* monoclinic PdAuF₆ in P2₁/c: r2SCAN C46 -7.5 GPa
* rhombohedral EuNi₂V₂O₈ in R3̄: r²SCAN+U first-neighbor distance r(V–O) 1.66 Å, first-neighbor distance r(Ni–O) 2.05 Å, first-neighbor distance r(Eu–O) 2.83 Å
* orthorhombic Ca₃P₄ in Fdd2: r2SCAN C11 101 GPa, C12 30.4 GPa, C13 25.0 GPa, C22 99.9 GPa, C23 34.2 GPa, C33 99.7 GPa
* C10H13N3O7 in P21: r²SCAN+rVV10 N 2p orbital occupancy per atom 2.6, band center ε_2p − E_VBM of occupied N states -7.41 eV